Calculated properties

formula	space group	functional	result
Rb2KNaH4	Cmcm	r²SCAN	mean Bader basin volume (Rb) 30.9 Å³; mean Bader basin volume (K) 27.3 Å³; mean Bader basin volume (Na) 11.5 Å³; mean Bader basin volume (H) 23.3 Å³
C12H11IN2S	Cc	r2SCAN+rVV10	mean Bader basin volume (C) 10.6 Å³; mean Bader basin volume (H) 6.4 Å³; mean Bader basin volume (N) 11.0 Å³; mean Bader basin volume (S) 25.8 Å³; mean Bader basin volume (I) 55.3 Å³
Ti2Mn	Cmcm	r²SCAN	mean Bader basin volume (Ti) 12.5 Å³; mean Bader basin volume (Mn) 18.7 Å³
Ca2AlRhO6	P2_1/c	r²SCAN	mean Bader basin volume (Ca) 11.0 Å³; mean Bader basin volume (Al) 3.1 Å³; mean Bader basin volume (Rh) 9.9 Å³; mean Bader basin volume (O) 11.9 Å³
C11H8AgN3O3S	P-1	r2SCAN+rVV10	mean Bader basin volume (Ag) 21.5 Å³; mean Bader basin volume (C) 10.0 Å³; mean Bader basin volume (O) 18.4 Å³; mean Bader basin volume (N) 12.7 Å³; mean Bader basin volume (H) 6.0 Å³; mean Bader basin volume (S) 5.7 Å³
KTlMn2Br6	C2/c	r2SCAN+U+rVV10	mean Bader basin volume (K) 21.5 Å³; mean Bader basin volume (Tl) 30.9 Å³; mean Bader basin volume (Mn) 15.4 Å³; mean Bader basin volume (Br) 40.7 Å³
Tl4WO5	I4/m	r²SCAN	mean Bader basin volume (Tl) 26.8 Å³; mean Bader basin volume (W) 8.6 Å³; mean Bader basin volume (O) 13.2 Å³
CsAsBrF3	P-1	r²SCAN	mean Bader basin volume (Cs) 37.7 Å³; mean Bader basin volume (As) 16.3 Å³; mean Bader basin volume (Br) 42.3 Å³; mean Bader basin volume (F) 16.3 Å³
Ca2Ni2GeSi	P4mm	r²SCAN	mean Bader basin volume (Ca) 14.8 Å³; mean Bader basin volume (Ni) 14.8 Å³; mean Bader basin volume (Ge) 27.4 Å³; mean Bader basin volume (Si) 25.7 Å³
Rb2PbCl6	Fm-3m	r2SCAN+rVV10	mean Bader basin volume (Rb) 28.2 Å³; mean Bader basin volume (Pb) 16.0 Å³; mean Bader basin volume (Cl) 31.3 Å³
monoclinic Li2SnO3	C2/c	r²SCAN	mean Bader basin volume (Li) 3.1 Å³; mean Bader basin volume (Sn) 9.7 Å³; mean Bader basin volume (O) 14.6 Å³
GeICl	Pnma	r2SCAN+rVV10	mean Bader basin volume (Ge) 20.4 Å³; mean Bader basin volume (I) 42.6 Å³; mean Bader basin volume (Cl) 27.6 Å³
NbNi2TeSe2	P2_1/m	r2SCAN+rVV10	mean Bader basin volume (Ni) 12.2 Å³; mean Bader basin volume (Nb) 13.6 Å³; mean Bader basin volume (Te) 30.5 Å³; mean Bader basin volume (Se) 28.9 Å³
Ba4PoSe3	Pmmm	r2SCAN+rVV10	mean Bader basin volume (Ba) 29.1 Å³; mean Bader basin volume (Po) 55.0 Å³; mean Bader basin volume (Se) 45.4 Å³
NbRh	P4/mmm	r²SCAN	mean Bader basin volume (Nb) 13.6 Å³; mean Bader basin volume (Rh) 17.7 Å³
C4H21NO6	P2_1/m	r2SCAN+rVV10	mean Bader basin volume (C) 8.4 Å³; mean Bader basin volume (H) 3.8 Å³; mean Bader basin volume (O) 18.8 Å³; mean Bader basin volume (N) 12.0 Å³
La6SbAs2Se3	C2/m	r2SCAN+rVV10	mean Bader basin volume (La) 23.5 Å³; mean Bader basin volume (Sb) 41.0 Å³; mean Bader basin volume (As) 35.5 Å³; mean Bader basin volume (Se) 34.3 Å³
ErRhGe	Pnma	r²SCAN	mean Bader basin volume (Er) 15.3 Å³; mean Bader basin volume (Rh) 20.8 Å³; mean Bader basin volume (Ge) 18.5 Å³
Sr12Ga6Al	Im-3	r²SCAN	mean Bader basin volume (Sr) 26.8 Å³; mean Bader basin volume (Ga) 44.8 Å³; mean Bader basin volume (Al) 78.5 Å³
YSc3Se2	C2/m	r²SCAN	mean Bader basin volume (Y) 16.9 Å³; mean Bader basin volume (Sc) 19.8 Å³; mean Bader basin volume (Se) 30.0 Å³
CsGdCdS3	Cmcm	r2SCAN+rVV10	mean Bader basin volume (Cs) 37.4 Å³; mean Bader basin volume (Gd) 16.7 Å³; mean Bader basin volume (Cd) 18.7 Å³; mean Bader basin volume (S) 32.8 Å³
Ti4MnN2	Cmcm	r²SCAN	mean Bader basin volume (Ti) 10.1 Å³; mean Bader basin volume (Mn) 20.4 Å³; mean Bader basin volume (N) 11.6 Å³
CaSc3Zn4	P4/mmm	r²SCAN	mean Bader basin volume (Ca) 13.6 Å³; mean Bader basin volume (Sc) 12.9 Å³; mean Bader basin volume (Zn) 26.2 Å³
B2 PdBe	-	r²SCAN	mean Bader basin volume (Pd) 19.8 Å³; mean Bader basin volume (Be) 2.4 Å³